Computed values

Task: estimate the HSE06 result for the Si vacancy near the interface of a SiO₂ layer on 4H-SiC(11̄00) (distance to interface 2: 2.1 Å, within 4H-SiC, site coordination: 4 C) (remark: one site in one model).
Answer: net spin moment of the cell at charge -1 3 Bohr magnetons, d_min(C–C) across the vacancy, q = -1 3.23 Å and largest atomic Hirshfeld spin population, on C, charge state -1 0.51 Bohr magnetons

Q: What does HSE06 give for C on N's site with added H near the interface of Al2O3 on GaN(0001) (d = 1.5 Å into GaN, interface 1: Ga-polar GaN(0001)/Al₂O₃) (remark: one site in one model; its depth differs with its charge)?
A: The net spin moment of the cell at charge +3 is 1 Bohr magnetons and the largest atomic Hirshfeld spin population, on C, charge state +3 is 0.47 Bohr magnetons.

Task: estimate the HSE06 result for a Si dangling bond (backed by two O and one Si) with added OH near the interface of SiO2 on Si(111) (distance from interface 1 into the amorphous SiO₂: 1.4 Å) (remark: one site in one model).
Answer: net spin moment of the cell at charge 0 0.00 Bohr magnetons

Q: What does HSE06 give for interstitial O near the interface of amorphous Al2O3 on amorphous InGa3Zn2O8 (0.2 Å into the amorphous InGa3Zn2O8 from interface 1, bonded to 1 O at charge +2, bonded to 2 Ga + 2 Zn at charge -2) (remark: one site in one model; its depth differs with its charge)?
A: The net spin moment of the cell at charge -1 is 1 Bohr magnetons, the shortest bond length of the O atom, to Ga, charge state -1 is 1.869 Å, the q_IAO(O), charge state -1 is -0.97 e and the largest atomic Hirshfeld spin population, on O, charge state -1 is 0.63 Bohr magnetons.

Task: estimate the HSE06 result for C_O with an additional H near the a-SiO₂/a-InGaZnO₄ interface, model 2 (distance from interface 2 into the amorphous InGaZnO₄: 3.4 Å) (remark: one site in one model).
Answer: net spin moment of the cell at charge +2 1 Bohr magnetons and largest atomic Hirshfeld spin population, on C, charge state +2 0.48 Bohr magnetons